Simulation summary

the Bethe-Salpeter equation (on r²SCAN's bands) gives Sr2PbO3 (strontium lead oxide) (C2, no. 5) a BSE binding energy of the lowest singlet exciton of 0.521 eV, a first bright exciton energy above S1 of 0.000 meV, a total oscillator strength per unit volume of the lowest-energy bright exciton of 0.96 per nm³, a f_osc (first bright exciton, optimal polarization) of 2.9 per nm³ and an exciton singlet–triplet splitting of 169.8 meV.

r²SCAN+rVV10 predicts that Na2HfSe3 (sodium hafnium selenide) (P-31m, no. 162) has a formation energy of -1.5 eV per atom.

r²SCAN, from the Fermi surface predicts that Ir2Pt3Al2P (P-42m) has a ⟨ωp⟩ of 2.42 eV.

DFT-r2SCAN gives LaRhGeO (P4/nmm, no. 129) a net magnetization of 0.0 μ_B/atom.

r²SCAN+rVV10 gives CuGa4 intermetallic (P4/mmm, no. 123) a net magnetization of 0.0 μ_B/atom.

DFT-r2SCAN predicts that scheelite-type TlReO4 has a net magnetization of 0.0 μ_B/atom.

r²SCAN+rVV10 predicts that Bi2IBr (C2/m) has a mh* along the heaviest direction of 4.15 mₑ, an energy separation between the highest and second-highest valence bands at the VBM k-point of 0.41 eV, a minimum CB to CB+1 separation ΔE_min around the CBM of 0.43 eV, a minimum splitting between the top two valence bands near the VBM of 0.31 eV and a mean effective mass m* of the heavier charge carrier of 0.65 mₑ.

r²SCAN with spin-orbit coupling predicts that rhombohedral Sb2Te3 (R-3m) has a signed inversion gap at the r2SCAN level (positive if normal, negative if inverted) of -0.05 eV.

BEEF-vdW against the same mixture predicts that K3Pd2AuH7 (potassium palladium gold hydride) (Pmmm, no. 47) (compare: mixture) has a BEEF-vdW decomposition energy ΔEd (compound minus competing-phase mixture) of 64 meV per atom.

r²SCAN, harmonic predicts that MgNiH3 (magnesium nickel hydride) (Pm-3m, no. 221) (at: R) has an ω_min(R) (r²SCAN, negative if imaginary) of -200 cm^-1.

DFT-r2SCAN gives YGa (Cmcm) a photon-energy span of the hyperbolic band of 0.00 eV, a CIELAB chroma C*ab of 6, a L* of 72, a color coordinate a* of 0.00, a yellowness (b*) of 6 and a plasma energy (minimum over polarisation directions) of 2.60 eV.

DFT-HSE06 predicts that Ca3Be3W2O12 (calcium beryllium tungsten oxide) (Ia-3d, no. 230) has a calculated electronic band gap of 4.6 eV.

DFT-PBE predicts that Sr2Pd intermetallic (I4/mmm, no. 139) has a V/N of 35 A^3/atom.

DFT-r2SCAN gives LiTiIn2 intermetallic (Cmmm, no. 65) a density of 6.15 g/cc, a cohesive energy per atom of 3.08 eV per atom and a total DOS at the Fermi energy of 0.248 per eV per atom.

DFT-r2SCAN gives Na6NHBr2 (Fm-3m, no. 225) a net magnetization of 0.0 μ_B/atom.

HSE06 with spin-orbit coupling predicts that Ag4PbSI4 (P3m1, no. 156) has an overall weight of one spin axis in the CB-edge spin texture with the HSE06 hybrid functional of 50 %, a difference between the minimum direct gap and the fundamental gap (HSE06+SOC) of 0.01 eV and a valley splitting energy at the top of the valence band with the HSE06 hybrid functional of 0.000 meV.